HSE06 hybrid DFT predicts that a (110) film of Ta3MnRu2 (thickness of about 9 Å, with substitution of the outermost Mn by V) (remark: doubtful) has a workfunction of 4.61 eV.
DFT (PBEsol) predicts that the Co8N (111) surface in Fm-3m, #225 (slab thickness = 12.3 Å) has a workfunction of 5.35 eV.
r2SCAN meta-GGA predicts that the WIr3Co2 (110) surface in C2/m, #12 (slab thickness = 7.6 Å) has a workfunction of 4.77 eV.
WC gives a (010) film of TiPt2 (approximately 8 Å thick) a workfunction of 4.22 eV.
WC predicts that the Ca3Au2AgIn3 (10-10) surface in P-62m, #189 (slab thickness = 6.8 Å) has a workfunction of 2.48 eV.
DFT-LDA predicts that the IrIn (010) surface in C2/m, #12 (slab thickness = 8.9 Å) has a workfunction of 4.79 eV.
r2SCAN meta-GGA predicts that the ordered W0.5Mo0.5 (010) surface in Amm2, #38 (slab thickness = 4.4 Å) has a workfunction of 4.51 eV.
r2SCAN+SOC predicts that the (110) surface of AgAl3 in P4/nmm (10.2 Å film) has a workfunction of 4.46 eV.